Crystal, Symmetry, System, Theory, Remark, Computed Eg [eV]
Pb2ZrTiO6, P4mm, -, r2SCAN meta-GGA, -, 2.77
Cd₂AsI, -, isolated sheet, HSE06@PBE, -, 0.93
NiFeReTi, "P4mm, #99", -, TPSS, -, 0.00
Co₃Cd₃Mg₂O₈, "Pm, #6", -, PBE+U, not the ground state, 0.00